First-principles data

the (11-20) CdHgSSe surface (P3m1) (4.3 Å film) was studied in PBE, where its mean nearest-neighbour distance equals 2.514 Å, its extent of the slab's atomic coordinates along the surface normal equals 2.728 Å and its shortest interatomic distance equals 2.477 Å.

Within PBEsol, the (11-20) LiVO2 surface (R-3m) (5.5 Å film) is found to have a mean nearest-neighbour distance of 1.889 Å, an extent of the slab's atomic coordinates along the surface normal of 4.177 Å and a shortest interatomic distance of 1.816 Å.

the (0001) hexagonal chromium disilicide surface (12.7 Å film) was studied in PBE (remark: doubtful), where its mean nearest-neighbour distance equals 2.415 Å, its extent of the slab's atomic coordinates along the surface normal equals 10.70 Å and its shortest interatomic distance equals 2.340 Å.

the (101) Ba2Mg surface (I4/mcm) (8.4 Å film) was studied in PBEsol, where its mean nearest-neighbour distance equals 3.559 Å, its extent of the slab's atomic coordinates along the surface normal equals 6.453 Å and its shortest interatomic distance equals 3.355 Å.

the (110) gallium antimonide surface (4.3 Å film) was studied in PBEsol, where its mean nearest-neighbour distance equals 2.606 Å, its extent of the slab's atomic coordinates along the surface normal equals 2.749 Å and its shortest interatomic distance equals 2.606 Å.

Within r2SCAN, the (010) ordered In0.5Al0.5N surface (Cm) (5.0 Å film) is found to have a mean nearest-neighbour distance of 1.903 Å, an extent of the slab's atomic coordinates along the surface normal of 3.566 Å and a shortest interatomic distance of 1.800 Å.

Within PBE, a thin (111)-oriented layer of aluminum (about 12 Å thick, with Sb for the outermost Al) is found to have a mean nearest-neighbour distance of 2.855 Å, an out-of-plane distance between the outermost atoms of 10.48 Å and a nearest-neighbour distance from a substitution site to the rest of the slab of 3.297 Å.

the (010) TiMo2 surface (P21/m) (6.6 Å film) was studied in PBEsol, where its mean nearest-neighbour distance equals 2.635 Å, its extent of the slab's atomic coordinates along the surface normal equals 4.396 Å and its shortest interatomic distance equals 2.609 Å.

Within PBEsol, the (10-10) AlVC2 surface (P63mc) (14.3 Å film) is found to have a mean nearest-neighbour distance of 1.920 Å, an extent of the slab's atomic coordinates along the surface normal of 12.97 Å and a shortest interatomic distance of 1.840 Å.

Within r2SCAN, the (11-20) surface of delafossite LaCuO2 (R-3m) (5.8 Å film) is found to have a mean nearest-neighbour distance of 1.921 Å, an extent of the slab's atomic coordinates along the surface normal of 3.639 Å and a shortest interatomic distance of 1.787 Å.

Within r2SCAN, the (010) Ag2PdO2 surface (Immm) (4.6 Å film) is found to have a mean nearest-neighbour distance of 2.144 Å, an extent of the slab's atomic coordinates along the surface normal of 2.548 Å and a shortest interatomic distance of 2.039 Å.

A two-dimensional structure of ordered InTe0.5Se0.5 (Cm) (2 layers) was studied in PBE+D3(BJ), where its mean nearest-neighbour distance equals 2.727 Å, its out-of-plane distance between the outermost atoms equals 14.39 Å and its average layer-to-layer distance equals 8.594 Å.

the (11-20) ordered GaAs0.5Sb0.5 surface (P3m1) (8.4 Å film) was studied in PBE, where its mean nearest-neighbour distance equals 2.517 Å, its extent of the slab's atomic coordinates along the surface normal equals 7.207 Å and its shortest interatomic distance equals 2.443 Å.

Within PBEsol, the (11-20) ordered Ga0.75Al0.25As surface (R3m) (8.0 Å film) is found to have a mean nearest-neighbour distance of 2.434 Å, an extent of the slab's atomic coordinates along the surface normal of 6.546 Å and a shortest interatomic distance of 2.419 Å.

Within r2SCAN, the (11-20) ordered CdSe0.5Te0.5 surface (P3m1) (8.9 Å film) is found to have a mean nearest-neighbour distance of 2.661 Å, an extent of the slab's atomic coordinates along the surface normal of 7.523 Å and a shortest interatomic distance of 2.585 Å.

The (100) surface of TaNi3 (Pmmn) (10.6 Å film) was studied in PBE, where its mean nearest-neighbour distance equals 2.516 Å, its extent of the slab's atomic coordinates along the surface normal equals 8.511 Å and its shortest interatomic distance equals 2.458 Å.